Relaxed structures from a DFT study of RuCp2 adsorbed on Ge(111), with one Cl on each top Ge atom

They can include metastable forms and reference structures, such as a clean host or a free molecule. Learned potentials proposed many of the starting structures, and made any amorphous part.

A slab (C10Cl9Ge54H19Ru), relaxed in r2SCAN+rVV10 with the first 27 atoms held:
93
Lattice="11.9997 0 0 -5.9999 10.3921 0 0 0 32" pbc="T T F"
H 0 0 5
H 4 0 5
H 8 0 5
H -2 3.464 5
H 2 3.464 5
H 6 3.464 5
H -4 6.928 5
H 0 6.928 5
H 4 6.928 5
Ge 0 0 6.541
Ge 4 0 6.541
Ge 8 0 6.541
Ge -2 3.464 6.541
Ge 2 3.464 6.541
Ge 6 3.464 6.541
Ge -4 6.928 6.541
Ge 0 6.928 6.541
Ge 4 6.928 6.541
Ge 0 2.309 7.357
Ge 4 2.309 7.357
Ge 8 2.309 7.357
Ge -2 5.773 7.357
Ge 2 5.773 7.357
Ge 6 5.773 7.357
Ge -4 9.237 7.357
Ge 0 9.237 7.357
Ge 4 9.237 7.357
Ge 0.004 2.31 9.793
Ge 4.003 2.309 9.793
Ge 8.002 2.307 9.794
Ge -1.997 5.772 9.794
Ge 2.004 5.773 9.794
Ge 6.003 5.772 9.793
Ge -3.997 9.236 9.792
Ge 0.002 9.235 9.793
Ge 4.004 9.236 9.794
Ge 2.005 1.152 10.612
Ge 6.003 1.151 10.611
Ge 10.005 1.154 10.612
Ge 0.006 4.618 10.615
Ge 4.005 4.617 10.615
Ge 8.004 4.616 10.614
Ge -1.996 8.08 10.615
Ge 2.005 8.082 10.615
Ge 6.006 8.081 10.614
Ge 2.008 1.152 13.061
Ge 6.005 1.151 13.059
Ge 10.007 1.154 13.06
Ge 0.006 4.618 13.065
Ge 4.005 4.623 13.063
Ge 8.005 4.618 13.064
Ge -1.993 8.079 13.064
Ge 2.01 8.078 13.063
Ge 6.004 8.078 13.06
Ge -1.993 3.462 13.842
Ge 2.009 3.461 13.835
Ge 6.005 3.46 13.834
Ge -3.993 6.927 13.841
Ge 0.009 6.928 13.842
Ge -5.992 10.388 13.833
Ge -1.992 10.387 13.841
Ge 2.008 10.389 13.834
Ge 4.009 6.928 13.853
Cl 0.005 0.009 15.993
Cl 8.015 0.014 15.993
Cl 2.017 3.442 15.995
Cl 6.005 3.44 15.994
Cl -1.989 3.467 15.997
Cl 0.031 6.926 15.999
Cl 4.019 6.929 16.013
Cl 7.995 6.921 15.997
Cl -1.989 10.378 15.997
H 2.156 5.579 17.941
H 5.893 5.58 17.929
H 2.158 8.273 17.944
H 5.895 8.275 17.944
C 2.186 6.21 18.815
C 5.865 6.207 18.807
C 2.19 7.64 18.817
C 5.869 7.638 18.814
Ru 4.029 6.921 19.757
C 2.226 5.767 20.171
C 5.829 5.76 20.161
C 2.23 8.079 20.174
C 5.834 8.072 20.173
H 2.23 4.739 20.502
H 5.822 4.732 20.49
H 2.238 9.105 20.509
H 5.832 9.097 20.511
C 2.254 6.921 21.012
C 5.809 6.912 21.006
H 2.285 6.919 22.09
H 5.782 6.907 22.085

A slab (C10Cl9Ge54H19Ru), relaxed in r2SCAN+rVV10 with the first 27 atoms held:
93
Lattice="11.9997 0 0 -5.9999 10.3921 0 0 0 32" pbc="T T F"
H 0 0 5
H 4 0 5
H 8 0 5
H -2 3.464 5
H 2 3.464 5
H 6 3.464 5
H -4 6.928 5
H 0 6.928 5
H 4 6.928 5
Ge 0 0 6.541
Ge 4 0 6.541
Ge 8 0 6.541
Ge -2 3.464 6.541
Ge 2 3.464 6.541
Ge 6 3.464 6.541
Ge -4 6.928 6.541
Ge 0 6.928 6.541
Ge 4 6.928 6.541
Ge 0 2.309 7.357
Ge 4 2.309 7.357
Ge 8 2.309 7.357
Ge -2 5.773 7.357
Ge 2 5.773 7.357
Ge 6 5.773 7.357
Ge -4 9.237 7.357
Ge 0 9.237 7.357
Ge 4 9.237 7.357
Ge 0.004 2.308 9.792
Ge 4.004 2.307 9.793
Ge 8.003 2.307 9.793
Ge -1.998 5.771 9.793
Ge 2.003 5.771 9.79
Ge 6.004 5.77 9.793
Ge -3.997 9.236 9.793
Ge 0.002 9.236 9.793
Ge 4.003 9.234 9.792
Ge 2.005 1.152 10.613
Ge 6.006 1.152 10.617
Ge 10.006 1.151 10.607
Ge 0.005 4.617 10.611
Ge 4.004 4.616 10.61
Ge 8.005 4.615 10.617
Ge -1.996 8.08 10.614
Ge 2.004 8.078 10.611
Ge 6.004 8.079 10.613
Ge 2.006 1.151 13.061
Ge 6.004 1.156 13.066
Ge 10.007 1.15 13.052
Ge 0.005 4.617 13.058
Ge 4.006 4.615 13.055
Ge 8 4.614 13.066
Ge -1.996 8.08 13.063
Ge 2.004 8.079 13.058
Ge 6.006 8.079 13.061
Ge -1.992 3.458 13.828
Ge 2.007 3.461 13.833
Ge -3.993 6.924 13.84
Ge 0.005 6.925 13.839
Ge 4.006 6.923 13.833
Ge -5.993 10.388 13.838
Ge -1.993 10.388 13.84
Ge 2.01 10.388 13.828
Ge 6.001 3.463 13.851
Cl 4.01 0.003 15.996
Cl -1.96 3.432 15.987
Cl 2.012 3.463 15.992
Cl 5.99 3.47 16.01
Cl 0.007 6.924 15.994
Cl 4.005 6.918 15.991
Cl 8.001 6.917 15.996
Cl -5.983 10.382 15.993
Cl 2.048 10.372 15.987
H 6.216 1.178 17.754
H 8.095 4.423 17.764
H 3.919 2.502 18.245
H 5.782 5.731 18.224
C 5.83 1.436 18.727
C 7.667 4.63 18.731
C 4.613 2.139 18.988
C 6.44 5.323 18.976
Ru 6.288 3.297 19.785
C 6.442 1.129 19.979
C 8.231 4.268 19.991
H 7.372 0.599 20.115
H 9.159 3.738 20.141
C 4.472 2.264 20.403
C 6.247 5.389 20.39
H 3.654 2.741 20.92
H 5.415 5.854 20.895
C 5.603 1.64 21.016
C 7.354 4.737 21.017
H 5.789 1.566 22.076
H 7.501 4.622 22.08

A slab (C10Cl9Ge54H19Ru), relaxed in r2SCAN+rVV10 with the first 27 atoms held:
93
Lattice="11.9997 0 0 -5.9999 10.3921 0 0 0 32" pbc="T T F"
H 0 0 5
H 4 0 5
H 8 0 5
H -2 3.464 5
H 2 3.464 5
H 6 3.464 5
H -4 6.928 5
H 0 6.928 5
H 4 6.928 5
Ge 0 0 6.541
Ge 4 0 6.541
Ge 8 0 6.541
Ge -2 3.464 6.541
Ge 2 3.464 6.541
Ge 6 3.464 6.541
Ge -4 6.928 6.541
Ge 0 6.928 6.541
Ge 4 6.928 6.541
Ge 0 2.309 7.357
Ge 4 2.309 7.357
Ge 8 2.309 7.357
Ge -2 5.773 7.357
Ge 2 5.773 7.357
Ge 6 5.773 7.357
Ge -4 9.237 7.357
Ge 0 9.237 7.357
Ge 4 9.237 7.357
Ge 0.003 2.307 9.793
Ge 4.003 2.308 9.794
Ge 8.002 2.308 9.793
Ge -1.997 5.772 9.793
Ge 2.004 5.772 9.793
Ge 6.004 5.772 9.794
Ge -3.997 9.235 9.794
Ge 0.003 9.237 9.793
Ge 4.004 9.235 9.793
Ge 2.004 1.151 10.615
Ge 6.004 1.152 10.614
Ge 10.003 1.152 10.612
Ge 0.006 4.615 10.612
Ge 4.005 4.617 10.615
Ge 8.005 4.616 10.614
Ge -1.994 8.08 10.614
Ge 2.004 8.081 10.612
Ge 6.005 8.08 10.615
Ge 2.008 1.151 13.064
Ge 6.006 1.152 13.063
Ge 10.005 1.151 13.06
Ge 0.008 4.614 13.061
Ge 4.008 4.614 13.064
Ge 8.005 4.619 13.062
Ge -1.997 8.079 13.061
Ge 2.007 8.08 13.06
Ge 6.012 8.076 13.062
Ge -1.993 3.46 13.834
Ge 2.009 3.459 13.842
Ge 6.01 3.46 13.841
Ge 0.007 6.924 13.834
Ge 4.009 6.925 13.834
Ge -5.993 10.386 13.834
Ge -1.991 10.386 13.84
Ge 2.007 10.388 13.841
Ge -3.989 6.923 13.853
Cl -1.973 3.453 15.993
Cl 2.019 3.453 15.997
Cl 6.022 3.472 15.997
Cl -3.982 6.922 16.013
Cl 0.023 6.91 15.993
Cl 3.999 6.935 15.993
Cl -1.994 10.373 15.996
Cl 2.005 10.389 15.996
Cl 5.992 10.39 15.993
H 5.92 5.981 17.933
H -4.216 9.22 17.925
H 8.256 4.639 17.967
H -1.881 7.876 17.961
C 7.714 4.987 18.832
C 6.474 5.699 18.814
C -2.453 8.173 18.826
C -3.692 8.886 18.807
Ru -3.999 6.944 19.765
C 8.1 4.81 20.195
C 6.096 5.962 20.165
C -2.103 7.933 20.189
C -4.107 9.086 20.157
H 8.989 4.306 20.541
H 5.205 6.481 20.485
H -1.22 7.419 20.535
H -5.003 9.596 20.477
C 7.101 5.413 21.019
C -3.126 8.496 21.012
H 7.104 5.446 22.097
H -3.152 8.481 22.091

A slab (C10Cl9Ge54H19Ru), relaxed in r2SCAN+rVV10 with the first 27 atoms held:
93
Lattice="11.9997 0 0 -5.9999 10.3921 0 0 0 32" pbc="T T F"
H 0 0 5
H 4 0 5
H 8 0 5
H -2 3.464 5
H 2 3.464 5
H 6 3.464 5
H -4 6.928 5
H 0 6.928 5
H 4 6.928 5
Ge 0 0 6.541
Ge 4 0 6.541
Ge 8 0 6.541
Ge -2 3.464 6.541
Ge 2 3.464 6.541
Ge 6 3.464 6.541
Ge -4 6.928 6.541
Ge 0 6.928 6.541
Ge 4 6.928 6.541
Ge 0 2.309 7.357
Ge 4 2.309 7.357
Ge 8 2.309 7.357
Ge -2 5.773 7.357
Ge 2 5.773 7.357
Ge 6 5.773 7.357
Ge -4 9.237 7.357
Ge 0 9.237 7.357
Ge 4 9.237 7.357
Ge 0.004 2.305 9.792
Ge 4.008 2.308 9.794
Ge 8.003 2.306 9.794
Ge -1.997 5.77 9.793
Ge 2.005 5.769 9.793
Ge 6.003 5.772 9.794
Ge -3.999 9.236 9.793
Ge 0.003 9.234 9.794
Ge 4.002 9.235 9.794
Ge 6.008 1.149 10.62
Ge 2.01 1.153 10.611
Ge 10.005 1.151 10.614
Ge 0.006 4.613 10.608
Ge 4.007 4.616 10.618
Ge 8.004 4.615 10.614
Ge -1.997 8.079 10.61
Ge 2.004 8.077 10.613
Ge 6.003 8.08 10.617
Ge 6.015 1.145 13.07
Ge 10.006 1.148 13.061
Ge 2.014 1.152 13.057
Ge 0.009 4.61 13.054
Ge 4.01 4.615 13.07
Ge 8.005 4.615 13.063
Ge -1.996 8.078 13.056
Ge 2.005 8.078 13.06
Ge 6.005 8.081 13.067
Ge 0.015 0.002 13.832
Ge -1.991 3.459 13.832
Ge 2.01 3.459 13.84
Ge 6.011 3.455 13.844
Ge -3.993 6.924 13.841
Ge 0.004 6.918 13.825
Ge 4.005 6.926 13.845
Ge -1.988 10.384 13.839
Ge 2.016 10.38 13.854
Cl 0.032 0.033 15.987
Cl 6.023 3.443 16.001
Cl -1.984 3.478 15.989
Cl 2.01 3.457 15.995
Cl -3.999 6.929 15.997
Cl -0.029 6.897 15.981
Cl 3.989 6.936 16.005
Cl 2.061 10.34 16.014
Cl -1.981 10.364 15.996
H 9.697 1.381 17.909
H 6.137 0.254 18.125
H 4.543 9.22 18.11
H 1.097 8.122 18.156
C 9.888 0.848 18.826
C 4.342 9.888 18.933
C 0.904 8.739 19.02
C 0.405 10.079 19.003
Ru 2.399 10.054 19.902
C 9.739 1.369 20.147
C 4.48 9.578 20.32
C 6.316 0.142 20.353
H 9.414 2.366 20.402
C 1.116 8.365 20.382
H 5.97 1.112 20.674
H 1.485 7.411 20.727
H 4.81 8.635 20.728
C 10.106 0.342 21.07
C 0.755 9.475 21.206
H 10.104 0.426 22.146
H 0.802 9.506 22.283

A slab (C10Cl9Ge54H19Ru), relaxed in r2SCAN+rVV10 with the first 27 atoms held:
93
Lattice="11.9997 0 0 -5.9999 10.3921 0 0 0 32" pbc="T T F"
H 0 0 5
H 4 0 5
H 8 0 5
H -2 3.464 5
H 2 3.464 5
H 6 3.464 5
H -4 6.928 5
H 0 6.928 5
H 4 6.928 5
Ge 0 0 6.541
Ge 4 0 6.541
Ge 8 0 6.541
Ge -2 3.464 6.541
Ge 2 3.464 6.541
Ge 6 3.464 6.541
Ge -4 6.928 6.541
Ge 0 6.928 6.541
Ge 4 6.928 6.541
Ge 0 2.309 7.357
Ge 4 2.309 7.357
Ge 8 2.309 7.357
Ge -2 5.773 7.357
Ge 2 5.773 7.357
Ge 6 5.773 7.357
Ge -4 9.237 7.357
Ge 0 9.237 7.357
Ge 4 9.237 7.357
Ge -0.01 2.303 9.795
Ge 4.009 2.298 9.796
Ge 8.001 2.299 9.793
Ge -2 5.771 9.793
Ge 2.006 5.783 9.797
Ge 6.001 5.769 9.792
Ge -3.997 9.234 9.794
Ge 0.009 9.236 9.792
Ge 3.995 9.243 9.792
Ge 6.007 1.145 10.627
Ge 1.998 1.155 10.605
Ge 9.996 1.15 10.637
Ge 0.009 4.616 10.599
Ge 4.002 4.609 10.608
Ge 8.001 4.611 10.609
Ge -1.992 8.08 10.612
Ge 2.007 8.089 10.634
Ge 5.999 8.08 10.602
Ge 0.005 4.621 13.046
Ge 1.994 1.144 13.056
Ge 6.116 1.083 13.076
Ge 9.867 1.091 13.09
Ge 4.013 4.61 13.062
Ge 8.001 4.611 13.06
Ge -1.994 8.081 13.067
Ge 5.997 8.081 13.052
Ge 2 8.248 13.086
Ge 4.031 0.019 13.787
Ge 11.954 0.015 13.784
Ge 6.011 3.411 13.803
Ge 10.01 3.43 13.786
Ge 2.004 3.458 13.818
Ge 0.052 6.947 13.78
Ge 3.961 6.944 13.767
Ge 8.001 6.923 13.825
Ge 7.987 0.023 14.303
Cl 3.975 0.004 15.975
Cl 6.055 3.375 15.991
Cl -1.978 3.489 15.974
Cl 2.004 3.451 15.992
Cl 0.07 6.901 15.982
Cl 4.023 6.896 15.975
Cl 8.002 6.916 15.999
Cl 5.979 10.328 15.985
H 2.775 9.097 16.654
C 2.283 9.928 17.136
H 0.193 9.167 17.415
H 9.964 0.98 17.468
C 8.933 0.713 17.639
C 0.927 9.932 17.611
C 6.735 0.715 18.349
H 2.281 7.205 18.304
H 4.611 8.542 18.349
C 7.988 1.447 18.366
H 5.824 1.017 18.84
H 8.162 2.381 18.874
C 2.67 7.756 19.149
C 3.915 8.47 19.173
Ru 2.267 9.892 19.41
C 2.036 7.917 20.414
C 4.059 9.077 20.453
H 1.088 7.505 20.717
H 4.884 9.681 20.791
Cl 7.475 0.857 21.237
C 2.899 8.729 21.203
H 2.672 9.088 22.193

A slab (C10Cl9Ge54H19Ru), relaxed in r2SCAN+rVV10 with the first 27 atoms held:
93
Lattice="11.9997 0 0 -5.9999 10.3921 0 0 0 32" pbc="T T F"
H 0 0 5
H 4 0 5
H 8 0 5
H -2 3.464 5
H 2 3.464 5
H 6 3.464 5
H -4 6.928 5
H 0 6.928 5
H 4 6.928 5
Ge 0 0 6.541
Ge 4 0 6.541
Ge 8 0 6.541
Ge -2 3.464 6.541
Ge 2 3.464 6.541
Ge 6 3.464 6.541
Ge -4 6.928 6.541
Ge 0 6.928 6.541
Ge 4 6.928 6.541
Ge 0 2.309 7.357
Ge 4 2.309 7.357
Ge 8 2.309 7.357
Ge -2 5.773 7.357
Ge 2 5.773 7.357
Ge 6 5.773 7.357
Ge -4 9.237 7.357
Ge 0 9.237 7.357
Ge 4 9.237 7.357
Ge 0.003 2.309 9.793
Ge 4.003 2.309 9.793
Ge 8 2.309 9.793
Ge -1.999 5.772 9.794
Ge 2.003 5.773 9.794
Ge 6.002 5.773 9.794
Ge -3.994 9.236 9.793
Ge 0.004 9.233 9.794
Ge 4.003 9.236 9.794
Ge 2.005 1.152 10.611
Ge 6.003 1.15 10.611
Ge 10.003 1.154 10.61
Ge 0.004 4.617 10.614
Ge 4.003 4.617 10.614
Ge 8.002 4.617 10.618
Ge -1.994 8.079 10.619
Ge 2.007 8.08 10.619
Ge 6.006 8.082 10.611
Ge 6.004 1.147 13.058
Ge 2.006 1.15 13.059
Ge 10.003 1.154 13.057
Ge 0.004 4.616 13.064
Ge 4.005 4.618 13.062
Ge 8.001 4.614 13.068
Ge -1.994 8.076 13.07
Ge 2.013 8.076 13.069
Ge 6.004 8.079 13.057
Ge -1.995 3.461 13.842
Ge 2.006 3.458 13.834
Ge 6.001 3.453 13.837
Ge -3.998 6.924 13.844
Ge 0.012 6.924 13.845
Ge -5.996 10.39 13.83
Ge -1.994 10.386 13.841
Ge 2.007 10.389 13.836
Ge 4.016 6.923 13.852
Cl -0.01 0.019 15.987
Cl 8.013 0.017 15.993
Cl 1.999 3.443 15.992
Cl 5.976 3.439 15.993
Cl -1.997 3.462 15.998
Cl 0.033 6.919 16.002
Cl 4.075 6.93 16.012
Cl 7.99 6.933 16.003
Cl -1.993 10.388 15.997
H 3.517 4.908 17.952
H 3.047 8.629 18.024
H 6.163 5.402 18.116
H 5.694 8.995 18.397
C 4.089 4.997 18.862
C 5.493 5.253 18.949
C 3.558 8.639 18.974
C 4.959 8.839 19.172
Ru 4.42 6.873 19.939
C 3.578 4.873 20.189
C 5.85 5.28 20.331
C 2.952 8.46 20.254
H 1.902 8.29 20.44
H 2.552 4.675 20.457
C 5.217 8.792 20.577
H 6.84 5.446 20.726
H 6.179 8.914 21.049
C 4.667 5.047 21.098
C 3.976 8.557 21.245
H 4.607 5.007 22.174
H 3.837 8.469 22.311

A slab (C10Cl9Ge54H19Ru), relaxed in r2SCAN+rVV10 with the first 27 atoms held:
93
Lattice="11.9997 0 0 -5.9999 10.3921 0 0 0 32" pbc="T T F"
H 0 0 5
H 4 0 5
H 8 0 5
H -2 3.464 5
H 2 3.464 5
H 6 3.464 5
H -4 6.928 5
H 0 6.928 5
H 4 6.928 5
Ge 0 0 6.541
Ge 4 0 6.541
Ge 8 0 6.541
Ge -2 3.464 6.541
Ge 2 3.464 6.541
Ge 6 3.464 6.541
Ge -4 6.928 6.541
Ge 0 6.928 6.541
Ge 4 6.928 6.541
Ge 0 2.309 7.357
Ge 4 2.309 7.357
Ge 8 2.309 7.357
Ge -2 5.773 7.357
Ge 2 5.773 7.357
Ge 6 5.773 7.357
Ge -4 9.237 7.357
Ge 0 9.237 7.357
Ge 4 9.237 7.357
Ge -0.001 2.307 9.793
Ge 4.001 2.308 9.794
Ge 8.004 2.308 9.793
Ge -1.999 5.773 9.793
Ge 2.002 5.771 9.794
Ge 6.001 5.771 9.794
Ge -4 9.237 9.793
Ge 0.003 9.236 9.793
Ge 4.001 9.232 9.793
Ge 10.002 1.147 10.614
Ge 2.001 1.154 10.614
Ge 6.005 1.154 10.612
Ge 0.002 4.615 10.611
Ge 4.003 4.615 10.618
Ge 8.004 4.616 10.614
Ge -1.998 8.082 10.61
Ge 2.002 8.078 10.617
Ge 6.003 8.078 10.617
Ge 10.003 1.144 13.062
Ge 2.002 1.154 13.062
Ge 6.005 1.153 13.059
Ge 0.002 4.615 13.058
Ge 4.003 4.614 13.068
Ge 8.006 4.615 13.063
Ge -1.997 8.082 13.056
Ge 2.001 8.077 13.067
Ge 6.005 8.076 13.068
Ge 4.006 0 13.832
Ge -1.994 3.452 13.831
Ge 2.001 3.462 13.844
Ge 6.008 3.461 13.843
Ge -3.99 6.923 13.842
Ge -0.002 6.922 13.837
Ge 4.004 6.923 13.844
Ge -5.993 10.385 13.844
Ge 2.002 10.385 13.844
Cl 4.018 0.017 15.987
Cl 10.017 3.428 15.986
Cl 1.985 3.469 16.001
Cl 6.022 3.463 15.999
Cl -3.956 6.923 16
Cl -0.057 6.915 15.995
Cl 3.999 6.922 16
Cl -5.98 10.38 16
Cl 1.991 10.376 16
H -0.42 5.026 18.041
H 8.882 5.066 18.141
H -0.408 8.793 18.065
H -3.105 8.762 18.156
C -1.021 5.064 18.936
C -2.45 5.081 18.988
C -2.44 8.734 19.005
C -1.012 8.746 18.958
Ru -1.686 6.901 19.924
C -0.53 5.086 20.276
C -0.525 8.708 20.299
C -2.84 5.109 20.362
C -2.835 8.693 20.378
H 0.508 5.075 20.57
H 0.513 8.712 20.597
H 8.147 5.121 20.733
H -3.849 8.68 20.745
C -1.653 5.112 21.159
C -1.651 8.677 21.177
H -1.613 5.128 22.237
H -1.614 8.649 22.255
